- Lu$_2$OsIr$_3$ (#194): r2SCAN+rVV10 modulus of rigidity (G) 93 GPa, Young's modulus 248 GPa
- La$_3$Mg$_4$Rh$_4$ (#71): DFT-r2SCAN modulus of rigidity (G) 23 GPa, Young's modulus 62 GPa
- Sn$_2$Sb$_2$Te$_4$S (#164): r2SCAN+rVV10 modulus of rigidity (G) 17 GPa, Young's modulus 43 GPa
- Co$_6$H (#164): DFT-r2SCAN modulus of rigidity (G) 106 GPa, Young's modulus 271 GPa
- Mg$_2$ZnSe$_2$S (#4): r2SCAN+rVV10 modulus of rigidity (G) 21 GPa, Young's modulus 56 GPa
- LaCuZn3 (Cmcm): r2SCAN+rVV10 modulus of rigidity (G) 18 GPa, Young's modulus 50 GPa
- ZnAs (#61): r2SCAN+rVV10 modulus of rigidity (G) 45 GPa, Young's modulus 113 GPa
- Ta4Mo3Fe (Pmmm): DFT-r2SCAN modulus of rigidity (G) 96 GPa, Young's modulus 253 GPa
- luberoite (Pt$_5$Se$_4$): DFT-r2SCAN modulus of rigidity (G) 54 GPa, Young's modulus 144 GPa
- alpha-SnWO$_4$: r2SCAN+rVV10 modulus of rigidity (G) 40 GPa, Young's modulus 105 GPa
- Ca$_2$MoO$_5$ (#5): DFT-r2SCAN modulus of rigidity (G) 31 GPa, Young's modulus 82 GPa
- Hf₃PbN (#63): DFT-r2SCAN modulus of rigidity (G) 59 GPa, Young's modulus 151 GPa
- HoMo$_6$Se$_8$ (#148): DFT-r2SCAN modulus of rigidity (G) 39 GPa, Young's modulus 101 GPa
- Ti3P-type Nb$_3$Si: DFT-r2SCAN modulus of rigidity (G) 78 GPa, Young's modulus 205 GPa
- ZrFe5Si3 (P4/mmm): DFT-r2SCAN modulus of rigidity (G) 79 GPa, Young's modulus 206 GPa
- Zr3PtC (Cmcm): r2SCAN+rVV10 modulus of rigidity (G) 82 GPa, Young's modulus 212 GPa
- SrSn$_3$ (#166): r2SCAN+rVV10 modulus of rigidity (G) 17 GPa, Young's modulus 45 GPa
- SrCu$_4$Sn$_2$ (#140): DFT-r2SCAN modulus of rigidity (G) 36 GPa, Young's modulus 95 GPa
- MnIr$_2$ (#8): DFT-r2SCAN modulus of rigidity (G) 136 GPa, Young's modulus 347 GPa
- Y$_3$SbTe$_2$ (#12): DFT-PBEsol modulus of rigidity (G) 32 GPa, Young's modulus 84 GPa
- AgMgInSe$_3$ (#8): r2SCAN+rVV10 modulus of rigidity (G) 13 GPa, Young's modulus 37 GPa
- Rh2O3(II)-type Al$_2$O$_3$: DFT-r2SCAN modulus of rigidity (G) 164 GPa, Young's modulus 406 GPa [measured: Al2O3 (corundum, R-3c): shear modulus 162 GPa; Al2O3 (phase not stated): Young's modulus 380 GPa (fiber)]
- Rb$_2$HgSe$_2$ (#55): r2SCAN+rVV10 modulus of rigidity (G) 8 GPa, Young's modulus 21 GPa
- cubic perovskite RbPaO$_3$: DFT-r2SCAN modulus of rigidity (G) 71 GPa, Young's modulus 183 GPa
- GdTeBr (Pmmn): DFT-r2SCAN modulus of rigidity (G) 9 GPa, Young's modulus 23 GPa
- SnTe (#62): r2SCAN+rVV10 modulus of rigidity (G) 16 GPa, Young's modulus 39 GPa [measured: SnTe (Fm-3m): shear modulus 19.7 GPa (ultrasonic pulse echo), Young's modulus 51.2 GPa (ultrasonic pulse echo)]
- Mo$_2$Ir$_2$PtB$_5$ (#44): DFT-r2SCAN modulus of rigidity (G) 156 GPa, Young's modulus 398 GPa
- PtSn$_2$ (#58): DFT-r2SCAN modulus of rigidity (G) 26 GPa, Young's modulus 71 GPa
- Sc$_6$CoNi$_2$ (#71): DFT-r2SCAN modulus of rigidity (G) 31 GPa, Young's modulus 81 GPa
- La9In3O2 (P-3m1): DFT-r2SCAN modulus of rigidity (G) 27 GPa, Young's modulus 70 GPa
- Cu$_2$InO$_4$ (#88): r2SCAN+rVV10 modulus of rigidity (G) 71 GPa, Young's modulus 188 GPa
- TaV$_3$C (#62): DFT-r2SCAN modulus of rigidity (G) 137 GPa, Young's modulus 346 GPa